DFT results

CuNb2O6 (space group P-1), (100) surface, 10.9 Å film; HLE16 (remark: not the ground state); largest spin moment on one atom 0.500 μB
RbCoBiCl6 (space group P312, trigonal); r²SCAN+rVV10; largest spin moment on one atom 2.665 μB
ADP (H6PNO4) (space group I-42d, tetragonal), substitutional silicon on the phosphorus site, 1/4 substitution; r²SCAN (remark: doubtful: the cell's symmetry or starting geometry may have kept it from a lower structure); largest spin moment on one atom 0.208 μB
TiNbI6 (space group C2/m, monoclinic); HSE06+D3(BJ); largest spin moment on one atom 0.981 μB
Ti4MoCu3 (space group P4/mmm, tetragonal), substitutional manganese on the molybdenum site, 1/4 substitution; PBEsol (remark: doubtful); largest spin moment on one atom 0.540 μB
Ba2ZrCrO6 (space group I4/mmm, tetragonal); HSE06; largest spin moment on one atom 1.821 μB
ordered CuCoCl3I0.5Br0.5 (space group P1, triclinic); HSE06; largest spin moment on one atom 2.608 μB
CdMn2Br6 (space group C2/m, monoclinic), freestanding sheet, 2 layers thick; TM; largest spin moment on one atom 4.457 μB
LuSeO3F (space group P21/m, monoclinic), substitutional bromine on the oxygen site (3-fold site), 1/12 substitution; HISS (remark: doubtful: differences from other cells or methods may come from unequal k-meshes, smearings or other settings); largest spin moment on one atom 0.171 μB
CoFCl (space group P21/m, monoclinic), freestanding sheet, 1L; rVV10; largest spin moment on one atom 2.554 μB
PrTeCl (space group P4/nmm, tetragonal), substitutional selenium on the chlorine site, 12.5% Se doping; HSE06 (remark: doubtful); largest spin moment on one atom 1.917 μB
LiEuO2 (space group Pnma); r²SCAN; largest spin moment on one atom 6.027 μB
Cs2MoOF5 (space group I4mm, tetragonal), (100) surface plane, t_film = 12.9 Å; PBEsol; largest spin moment on one atom 0.505 μB
manganese(II) bromide (space group P63mc, hexagonal), freestanding sheet, 2 layers thick; EV93; largest spin moment on one atom 4.466 μB
MoIn2SbO8 (space group Cmmm, orthorhombic); optPBE-vdW (remark: not the ground state); largest spin moment on one atom 0.811 μB
copper(II) hexafluorozirconate (space group C2/m, monoclinic), (001) surface plane, t_film = 4.1 Å; HSE06 (remark: doubtful); largest spin moment on one atom 0.846 μB